First-principles data

We ran PBE on CeNi4Sn (Cmmm) (remark: doubtful) and found that its density of states within about 0.2 eV of the Fermi level is 1.424 states/eV per atom.
We ran optB88-vdW on Ga4NPAs2 (No. 111) (at 2 GPa) (remark: doubtful) and found that its density of states within about 0.2 eV of the Fermi level is 0.059 states/eV per atom.
We ran PBEsol on a 2D sheet of ReSeTe and found that its density of states within about 0.2 eV of the Fermi level is 1.008 states/eV per atom.
When GeScSbTe4 (R3m) is calculated with LDA (remark: doubtful), the density of states within about 0.2 eV of the Fermi level is 0.080 states/eV per atom.
When LaRe3Si2 (No. 191) is calculated with PBEsol (remark: doubtful: the k-mesh, or the interpolation on it, may be too coarse), the density of states within about 0.2 eV of the Fermi level is 0.823 states/eV per atom.
We ran LAK on B2 BeNi (-0.8% biaxial strain in the (001) plane) and found that its density of states within about 0.2 eV of the Fermi level is 0.424 states/eV per atom, its mean Fermi velocity is 4.657 10⁵ m/s, its energy relative to the unstrained cell is 0.374 meV/atom and its mean in-plane stress, positive in tension is -1.143 GPa.
We ran PBEsol on Co4Ag (No. 5) (+6.75% shear strain between [100] and [010]) and found that its density of states within about 0.2 eV of the Fermi level is 1.003 states/eV per atom, its spin polarisation near the Fermi level is -68.11 %, its largest spin moment on one atom is 1.680 μB, its energy relative to the unstrained cell is 10.72 meV/atom and its shear stress is 4.164 GPa.
We ran PBEsol on BiSc2InN4 (No. 123) and found that its density of states within about 0.2 eV of the Fermi level is 0.135 states/eV per atom.
When Li2CuBi (No. 225) is calculated with r2SCAN, the density of states within about 0.2 eV of the Fermi level is 0.311 states/eV per atom and the mean Fermi velocity is 7.173 10⁵ m/s.
When ThPd2H2 (No. 191) is calculated with LDA, the density of states within about 0.2 eV of the Fermi level is 0.432 states/eV per atom.
We ran PBE on Cu3Sn (No. 221) (on the lattice of Pt3Sn) and found that its density of states within about 0.2 eV of the Fermi level is 0.322 states/eV per atom and its mean Fermi velocity is 10.30 10⁵ m/s.
When Cu3Au-type Pt3Sn (at 2 GPa) is calculated with PBE, the density of states within about 0.2 eV of the Fermi level is 0.298 states/eV per atom and the mean Fermi velocity is 3.044 10⁵ m/s.